Computed values

## Ag2CdGeSeS3 (Pc)
r2SCAN meta-GGA results
density: 5.02 g/cm³
energy above competing phases: 7 meV/atom
cohesive energy: 3.18 eV/atom

## delafossite CuCrO<sub>2</sub>
r2SCAN+U results
density: 5.60 g/cm³
energy above competing phases: -59 meV/atom

## CsBaCaH<sub>3</sub>S (#107)
r2SCAN meta-GGA results
density: 3.27 g/cm³
energy above competing phases: 46 meV/atom
cohesive energy: 3.12 eV/atom

## Ca17CuMo5ReO36 (P1), no spin
r2SCAN meta-GGA results
density: 4.00 g/cm³
cohesive energy: 5.76 eV/atom

## LuBi<sub>2</sub>ScO<sub>8</sub> (#15)
r2SCAN meta-GGA results
density: 8.28 g/cm³
energy above competing phases: 12 meV/atom
cohesive energy: 5.13 eV/atom

## IrSn<sub>2</sub>Te (#164)
r2SCAN+rVV10 results
density: 9.30 g/cm³
cohesive energy: 4.45 eV/atom
states at Fermi level: 0.32 per eV per atom

## BiW<sub>2</sub>O<sub>7</sub> (#13)
r2SCAN meta-GGA results
density: 8.61 g/cm³
energy above competing phases: 39 meV/atom
cohesive energy: 5.87 eV/atom
states at Fermi level: 0.25 per eV per atom

## CuB2O4 (P21/c, monoclinic)
r2SCAN meta-GGA results
density: 3.46 g/cm³
cohesive energy: 5.91 eV/atom
experiment: CuB2O4 (tetragonal, I-42d): density = 3.859 g/cm³

## CsScIr<sub>5</sub>Si<sub>2</sub> (#123)
r2SCAN meta-GGA results
density: 11.04 g/cm³
energy above competing phases: 192 meV/atom
cohesive energy: 6.03 eV/atom
states at Fermi level: 0.35 per eV per atom

## MnFe<sub>4</sub>Al (#51)
r2SCAN meta-GGA results
density: 6.86 g/cm³
energy above competing phases: 47 meV/atom
cohesive energy: 4.34 eV/atom
states at Fermi level: 0.57 per eV per atom

## Cs<sub>2</sub>ZnHfS<sub>4</sub> (#70)
r2SCAN+rVV10 results
density: 4.21 g/cm³
energy above competing phases: 52 meV/atom
cohesive energy: 4.31 eV/atom

## K2NiF4-type Rb<sub>2</sub>MgF<sub>4</sub> (#139)
r2SCAN+rVV10 results
density: 4.06 g/cm³
energy above competing phases: -8 meV/atom
cohesive energy: 4.42 eV/atom

## Ba<sub>2</sub>Th<sub>3</sub>As<sub>3</sub>S<sub>2</sub> (#139)
r2SCAN+rVV10 results
density: 7.33 g/cm³
energy above competing phases: 67 meV/atom
cohesive energy: 5.76 eV/atom
states at Fermi level: 0.40 per eV per atom

## Mg5Zn3O8 (P4/mmm)
r2SCAN meta-GGA results
density: 4.89 g/cm³
energy above competing phases: 35 meV/atom
cohesive energy: 4.67 eV/atom

## Cs<sub>7</sub>SiAs<sub>7</sub>SeS<sub>14</sub> (#1)
r2SCAN+rVV10 results
density: 3.51 g/cm³
energy above competing phases: 50 meV/atom
cohesive energy: 3.37 eV/atom

## Ac<sub>2</sub>GaN<sub>3</sub> (#62)
r2SCAN+rVV10 results
density: 9.37 g/cm³
energy above competing phases: 42 meV/atom
cohesive energy: 5.36 eV/atom

## (H<sub>3</sub>O)CdI<sub>2</sub>Cl (#164)
r2SCAN+rVV10 results
density: 4.06 g/cm³
cohesive energy: 2.77 eV/atom

## Pb3W2Te7 (P1)
r2SCAN+rVV10 results
density: 8.48 g/cm³
energy above competing phases: 54 meV/atom
cohesive energy: 3.88 eV/atom
states at Fermi level: 0.10 per eV per atom

## CaSc<sub>4</sub>In<sub>2</sub>S<sub>8</sub> (#6)
r2SCAN+rVV10 results
density: 3.44 g/cm³
cohesive energy: 5.14 eV/atom

## Rb<sub>2</sub>PdSi<sub>5</sub>S<sub>12</sub> (#125)
r2SCAN meta-GGA results
density: 2.30 g/cm³
cohesive energy: 4.12 eV/atom

## CuPd(HCO<sub>3</sub>)(NO<sub>3</sub>)<sub>3</sub> (#2)
r2SCAN+U+rVV10 results
density: 3.16 g/cm³
energy above competing phases: 44 meV/atom

## V<sub>11</sub>Pt<sub>5</sub> (#115), treated as non-magnetic
r2SCAN meta-GGA results
density: 11.55 g/cm³
cohesive energy: 5.47 eV/atom
states at Fermi level: 1.083 per eV per atom

## Ir<sub>31</sub>Cu (#221), treated as non-magnetic
r2SCAN meta-GGA results
density: 22.10 g/cm³
cohesive energy: 7.01 eV/atom
states at Fermi level: 0.749 per eV per atom

## K3Ca12Bi4Se3Br9 (R32)
r2SCAN meta-GGA results
density: 4.04 g/cm³
energy above competing phases: 64 meV/atom
cohesive energy: 3.62 eV/atom

## Rb<sub>2</sub>MgSb<sub>4</sub>O<sub>12</sub> (#148)
r2SCAN+rVV10 results
density: 5.50 g/cm³
energy above competing phases: 41 meV/atom
cohesive energy: 4.44 eV/atom

## HgSc2F6 (Fd-3m, no. 227)
r2SCAN+rVV10 results
density: 4.22 g/cm³
cohesive energy: 5.35 eV/atom

## Cu<sub>4</sub>Se<sub>3</sub> (#176)
r2SCAN meta-GGA results
density: 5.39 g/cm³
energy above competing phases: 31 meV/atom
cohesive energy: 3.47 eV/atom
states at Fermi level: 0.77 per eV per atom

## Ba9Pd6O2 (R-3)
GGA-PBEsol results
density: 6.38 g/cm³
energy above competing phases: 57 meV/atom
states at Fermi level: 0.59 per eV per atom

## NaIn<sub>2</sub>AlF<sub>6</sub> (#225)
r2SCAN meta-GGA results
density: 4.57 g/cm³
energy above competing phases: 49 meV/atom
cohesive energy: 4.34 eV/atom

## KGaSiTe<sub>4</sub> (#125)
r2SCAN+rVV10 results
density: 4.44 g/cm³
energy above competing phases: -5 meV/atom
cohesive energy: 3.20 eV/atom

## Ge<sub>29</sub>Se<sub>27</sub> (#8)
r2SCAN+D4 results
density: 4.47 g/cm³
energy above competing phases: 66 meV/atom
states at Fermi level: 0.05 per eV per atom

## Ag<sub>2</sub>MoO<sub>4</sub> (#62)
r2SCAN+rVV10 results
density: 6.12 g/cm³
energy above competing phases: 20 meV/atom
cohesive energy: 4.70 eV/atom
experiment: Ag2MoO4 (Fd-3m): density = 6.18 g/cm³